HSE06 hybrid DFT gives a neutral He_i center in glaserite-type Cs3NaMo2O8 (28-atom supercell, elemental reference states) an E_form of 0.40 eV.
r2SCAN meta-GGA gives Fe4Co3Ni3 (space group No. 6) a unit-cell parameter a of 2.464 Å, a cell length b of 4.138 Å and a lattice constant c of 11.03 Å.
GGA-PBEsol predicts that BaAs2P (space group No. 12) has a volume of 25.9 Å³/atom.
vdW-DF-cx predicts that the (010) surface of NbWPd2Si2 (space group P21/m) (5.5 Å film) (remark: doubtful: it includes the strain energy of another functional's geometry) has an E_surf of 2.67 J m-2.